{"formula": "Ga2Al3BN6", "sg": "R3", "xc": "PBEsol+D3(BJ)", "calculated band gap [eV]": 3.34}
{"formula": "tetragonal lead cobalt sulfide PbCoS₂", "sg": "P4/nmm", "case": "ferromagnetic", "xc": "DFT (r2SCAN)", "calculated band gap [eV]": 0.00}
{"formula": "Mg3La3RuPd2", "sg": "P-62m", "xc": "HISS+SOC", "calculated band gap [eV]": 0.00}
{"formula": "tetragonal Ti₃Pd₅ intermetallic", "sg": "P4/mmm", "case": "+2.4% uniaxial strain parallel to [100]", "xc": "MS2", "calculated band gap [eV]": 0.00}
{"formula": "tetragonal titanium sulfide TiS₂", "sg": "P4₂/mnm", "observed": "TiS2 (C6, P-3m1): optical gap = 0.7 eV (298 K, Ti1+xS2, x near 0)", "xc": "PBEsol+DMFT", "calculated band gap [eV]": 0.00}
{"formula": "tetragonal Pd₂AgSn intermetallic", "sg": "P4/mmm", "xc": "hybrid DFT (HSE06)", "calculated band gap [eV]": 0.00}
{"formula": "triclinic C₈H₁₂O₄", "sg": "P1̄", "xc": "HSE06+D3(BJ)", "calculated band gap [eV]": 5.08}
{"formula": "rhombohedral bismuth telluride Bi₈Te₃", "sg": "R3̄m", "xc": "r²SCAN+D3(BJ)", "calculated band gap [eV]": 0.00}